| Crystal | Symmetry | System | Method | Remark | Result |
|---|---|---|---|---|---|
| SiO2 on Si(110) | - | O atom (bonded to 2 Si at 1.62 to 1.68 Å with an angle of 140°; 2.7 Å from the defect's centre; 0.3 Å into the Si from the interface) at a Si vacancy (charge -2; 2.9 Å into the Si from the interface) in a stack | HSE06 ΔSCF | atoms' shifts narrowly missed their lab check; one small model of the interface; includes this model's interface dipole | oxygen 1s binding energy minus its average over the interior of the amorphous SiO2 lacking the defect -1.79 eV |
| wurtzite zinc(II) oxide | P6_3mc | interstitial Fe atom, defect conc. 1E20/cm3, q = +3, 5 unpaired e⁻, excl. free-carrier scattering | HSE06 (partly with r2SCAN force constants) + T-matrix and Boltzmann transport | the same calculation in r2SCAN missed its lab check on dopants that give free carriers; the defect's scattering is probably a little low; leaves out scattering by the defect's spin or reorientation | ⟨τph-def⁻¹⟩ at 1.5 THz (IFC perturbation only) 70 ns⁻¹; ⟨τph-def⁻¹⟩ at 2 THz (IFC perturbation only) 150 ns⁻¹; ⟨τph-def⁻¹⟩ at 3 THz (IFC perturbation only) 120 ns⁻¹; ⟨τph-def⁻¹⟩ at 4 THz (IFC perturbation only) 150 ns⁻¹ |
| 4H-silicon carbide | - | complex of Al on the Si site and a C vacancy defect, 4H polytype, charge -1, Cs symmetry, local vibrational mode: the only one, mostly of atoms other than the defect's Al, in a phonon gap | HSE06 at r2SCAN's lattice | its lab check passed, but had no case like this; the ground state's spin is unsure | harmonic wavenumber 694 1/cm |
| alpha-quartz SiO2 | P3221 | Zr on Si's site next to Zr on Si's site, net spin 0 μB at charge 0 and 1 μB at charge -1, in a metastable form at charge -1 | HISS | the same atoms are lower as another defect; the pair isn't bound at some charges; this method missed its lab check | acceptor level (0/−) above Ev 8.16 eV; acceptor level (0/−) below Ec 0.81 eV |
| amorphous Ga-Zn mixed oxide with a molar Ga-to-Zn ratio of 1:5 | - | O atom (neighbours Ga at 1.83 Å (which has 4 O), Zn at 1.92 Å (4 O), Zn at 2.03 Å (4 O), Zn at 2.14 Å (3 O); 2.46 Å from the defect) at an O vacancy (charge 0; the missing O was bonded to 1 Ga and 2 Zn; nearest metals Zn at 1.6 Å, Zn at 1.6 Å, Ga at 2.4 Å, Zn at 2.7 Å and Zn at 2.8 Å) | LAK on r2SCAN geometries | such values missed their lab check; a learned potential made the glass | ¹⁷O NMR quadrupolar coupling parameter C_Q -2.88 MHz; electric field gradient asymmetry parameter 0.15 |
| the reaction Ru(cymene)(chd)* → Ru(cyclo[C(CH(CH2)(CH3))CHCHC(CH3)CHCH])(chd)* + H* on Ru(10-15) | - | chd: 1,3-cyclohexadiene, cymene: p-cymene | r2SCAN+rVV10//rev-vdW-DF2 | the same calculation in rev-vdW-DF2 missed its lab check; an adsorbate's ring lies on the surface, and has nearly left its metal | transition-state energy relative to the adsorbed reactant 0.65 eV |
| CF2C(O)CC(CF3)O adsorbed on Al/Cu-terminated η2-CuAl(001) (axes b < c < a) | - | - | optB88-vdW//rev-vdW-DF2 | the same calculation in rev-vdW-DF2 missed its lab check | formation energy ΔEf with respect to gaseous H2O, CH4, HF and H2 7.08 eV |
| CoAl (cobalt aluminide) | Pm-3m | isotropic in-plane tensile strain, (111) orientation, out-of-plane lattice spacing optimized | PBEsol | - | average in-plane true stress at 12% biaxial strain 31.4 GPa; average in-plane true stress at 14% biaxial strain 33.3 GPa; average in-plane true stress at 16% biaxial strain 34.5 GPa; average in-plane true stress at 18% biaxial strain 35.2 GPa; average in-plane true stress at 20% biaxial strain 35.4 GPa; average in-plane true stress at 22% biaxial strain 35.2 GPa |
| Sb2Te3 | - | recoiling Sb atom, tetradymite structure, bonded to 6 Te, 140-atom cell at 0 K, at r2SCAN+rVV10's lattice, kicked along [-0.38 -0.62 1 0.15], 31° from pointing at a bonded neighbour, on a line that passes 1.5 Å from the Te atom 2.6 Å ahead, one trajectory after a recoil of 7.57 eV | RPBE on r2SCAN geometries | not checked against measurements | highest potential energy of any trajectory frame, referenced to the ideal crystal 5.53 eV |
| Zr–O bond cleavage in Zr(OH)3-OZr(OH)3 (a cluster model of ZrO2) by HF2⁻ in aqueous solution | - | explicit solvation by 6 further H2O, 1 mol dm⁻³ etchant, mechanism in which the metal first coordinates the new ligand | ωB97M-V/SMD//B3LYP-D4 | this method missed its lab check; includes the metal's uptake of water; the metal may hold too few waters; forms with a further bridge, which can be much lower, were left out | ΔG(separated reactants → reactant complex) at 25 °C -104.1 kJ/mol; free energy of the Zr–F bond-forming transition state TS1 relative to the isolated reactants at 25 °C -76.7 kJ/mol; ΔG for forming the first intermediate, with the bond unbroken and a new non-water ligand on the metal, from the separate reactants at 25 °C -133.0 kJ/mol; free energy of the second transition state (formation of the Zr–F bond) relative to the isolated reactants at 25 °C -102.9 kJ/mol; ΔG of the second intermediate vs. separated reactants (bond intact, new ligand other than H2O on the metal, 25 °C) -160.1 kJ/mol; Gibbs energy of the third transition state relative to the separated reactants (Zr-O forms and Zr-O breaks, 25 °C) -99.8 kJ/mol |
| aqueous cleavage of the Si-C bond of Si(OH)2-CH2 in the ring Si(OH)2CH2(SiH2CH2) (a cluster model of SiC or SiCO) by OH⁻ | - | associative pathway, 3 additional explicit waters, etchant concentration 1 mol/L | ωB97M-V/SMD//B3LYP-D4 | this method missed its lab check | overall free-energy barrier ΔG‡ (25 °C, largest climb from the reactants or any earlier minimum) 46.7 kJ/mol; log10(k_Eyring/s⁻¹) per bond at 25 °C with 1 mol/L etchant 4.6; decimal logarithm of the second-order Eyring rate coefficient per bond in dm³ mol⁻¹ s⁻¹ at 25 °C and infinite dilution 4.9 |
| zinc-blende gallium(III) phosphide | - | Rh on the Ga site, lowest-energy structure taken separately for each charge | DD-r2SCAN | the spin is unsure; not checked against measurements | relaxation volume (charge state -1, electron reservoir at the VBM) -2.1 Å^3; relaxation volume at charge -1, Fermi level at the bottom of the conduction band 0.7 Å^3; sensitivity of the defect formation energy to biaxial tensile strain in the (001) plane, charge state -1, electron chemical potential at the VBM 14 meV/%; strain derivative of the defect formation energy under uniaxial tension along [110], charge state -1, Fermi level at the VBM 7 meV/% |
| bare (001) surface of the monoclinic polymorph of ZrO2 | - | ordered monolayer of the amine C4H11N (R-NH2 → RNH2*, R = butyl), areal density 3.73 nm⁻², 1-molecule supercell | rev-vdW-DF2 | not checked against measurements; the surface may rebuild to a lower form | ΔE_rxn per molecule (vs uncoated surface + gas, negative if favourable) -1.68 eV; areal reaction energy ΔE/A (uncoated surface and gas as reference, ΔE < 0 favorable) -6.3 eV/nm² |
| ZrC | Fm-3m | Au migration by the vacancy mechanism, on Zr's site, paired with a vacancy of Zr | r2SCAN | not checked against measurements; an upper bound; a lower path may be missing; activation energies built on it missed their lab check | migration barrier in all three dimensions 5.49 eV; highest saddle-point energy for solute jumps, relative to the most stable solute–vacancy pair 4.31 eV |
| second transition state in the aqueous oxidation of the Si-H bond of Si(SiH3)3-H (a cluster model of silicon) by H2O2 | - | 4 further explicit waters, etchant at 1 mol/L, multistep oxidation; at this point: H-O forms, Si-H breaks and O-O breaks | B3LYP-D4/C-PCM | - | Si–H distance to the leaving group 1.548 Å; magnitude of the imaginary frequency ν‡ 552 1/cm |
| amorphous In-Ga-Zn-O (In:Ga:Zn = 3:2:1) | - | O atom (bonded to 3 In and 1 Zn; 3.88 Å from the defect) at an O vacancy (charge +2; the missing O was bonded to 1 In, 2 Ga and 1 Zn; nearest metals Zn at 2.4 Å, Ga at 2.5 Å, In at 2.8 Å, Ga at 2.9 Å and Ga at 3.5 Å) | r2SCAN | such values missed their lab check; a learned potential made the glass | ¹⁷O NMR quadrupolar coupling parameter C_Q -2.38 MHz; electric field gradient asymmetry parameter 0.34 |
| monoclinic HfO2 | P21/c | Lu on Hf's site next to a vacancy of O, charge 0, spin 1/2, on the O site with 3 Hf at a mean 2.08 Å, about C1 symmetry, nucleus: O with 3 Hf at 2.05 to 2.11 Å, 2.11 Å from the atom with the most spin | PBEsol on HSE06 geometries | the sign means little, as η is near 1 | ¹⁷O nuclear quadrupole coupling e²Qq/h 1.08 MHz |
| ZnInGaO4 (indium gallium zinc oxide) | R3m | Au on the In site, chemically ordered cell with 1 × 10²⁰ neutral defects per cm³, at 300 K within the relaxation time approximation | HSE06 (partly with r2SCAN force constants) + T-matrix and Boltzmann transport | the same calculation in r2SCAN missed its lab check; the real, disordered material conducts heat much less well | frequency below which phonons contribute 50% of κL 1.7 THz; Λph at 50% cumulative κph 180 nm |
| Hf on Zn's site near the interface of amorphous HfO2 on amorphous InGaZn4O7 | - | 2.1 Å into the amorphous InGaZn4O7 from interface 1, at a site bonded to 4 O, Fermi level at the VBM of amorphous InGaZn4O7, against hcp Hf and hcp Zn | HISS | one site in one model; not converged with the cell's size; a hybrid's energy for a metal is a doubtful reference; not checked against measurements | E_form(q = +2) -12.13 eV |
| O vacancy with added S near the amorphous HfO2/amorphous In2O3 interface | - | d_int = 6.5 Å (in a-In2O3, from interface #1) | r2SCAN | one site in one model; not checked against measurements | binding energy Eb referenced to an isolated S atom, positive for a bound state, with the defect charge unchanged at 0 4.89 eV |
| cubic scandia | - | interstitial H atom, μ_tot(q = +1) = 0 μB, μ_tot(q = 0) = 1 μB | DD-r2SCAN | one charge is never the lowest (negative U); such values missed their lab check | vertical photoionisation energy for electron release from charge state 0 6.15 eV; vertical transition energy for radiative hole capture, initial charge state 0 0.56 eV |
| Si0.5Ge0.5(100) with every Si–Ge dimer saturated by OH (on Si) and H (on Ge), adjacent dimers in a row oppositely oriented | - | F atom (bonded to Si of the surface; F-surface Si 1.65 Å) of reacted SF6 (split into F4S (with no bond to the surface) and 2 × F (on Si)), adsorbed at a surface density of 0.82 × 10¹⁴ per cm² | r2SCAN on r2SCAN+rVV10 geometries | one random arrangement of the alloy; other products may be lower | net Bader charge of the fluorine atom in the ground state -0.90 e; Bader charge on core-ionised F, counting the hole's positive charge -0.12 e; ΔN_Bader of the adsorbate (core-hole state minus ground state, overestimates charge transfer) 0.18 |
| HfSiO4/Si(001) interface with a nearby oxygen vacancy | - | 0.4 Å into the amorphous HfSiO4 from interface 1, the upper (001) face of Si against HfSiO4, total charge +2, reaction: H in the O vacancy + H on a nearby anion → the vacancy + H2 | r2SCAN + harmonic transition-state theory | one path at one site in one model; only H's modes are counted; no tunnelling; not checked against measurements | kH/kD for the reverse reaction at 125 °C 2.1; kH/kD for the reverse reaction at 400 °C 2.0 |
| GeSe2 in the amorphous state | - | reaction Se-Se + CH3OH → Se-OCH3 + H-Se of one molecule with one Se-Se bond, at one 2.35 Å bond picked as typical, with the attacked Se bonded to 1 Se and 1 Ge, and the leaving Se to 1 Se and 1 Ge at an angle of 97° to the bond, with the molecule beside it, before it reacts | r2SCAN+rVV10 | a learned potential made the glass | distance between the attacked and leaving Se atoms 2.34 Å; Se···O separation of the attacked centre and the guest molecule's O 3.20 Å; r(O_mol···H_transferred) 0.97 Å; Se(leaving)–H(transferred) distance 3.69 Å |